With a mean-field microkinetic model on rev-vdW-DF2 (worse than guessing on published processes), we obtain for thermal ALD of Ru on Ru(0001) using Ru(acac)3 and O2 (doses: 10 Pa for 2 s then 100 Pa for 10 s, with 5 s purges, acac: acetylacetonate) (remark: this model missed its lab check; the model has no sink for the precursor's carbon, so any that stays limits growth; self-limited growth) a net number of Ru atoms deposited per unit area per cycle at 200 °C of 1.3 atoms/nm², a net number of Ru atoms deposited per unit area per cycle at 300 °C of 1.5 atoms/nm² and a net number of Ru atoms deposited per unit area per cycle at 400 °C of 1.5 atoms/nm².